FeCo3Rh4As8 in Cm; HSE06 hybrid DFT (remark: doubtful: it includes the strain energy of another functional's geometry); excess enthalpy over a mechanical mixture of Pmn21 CoRhAs₂ and Pmn21 FeRhAs₂: 0.960 meV per atom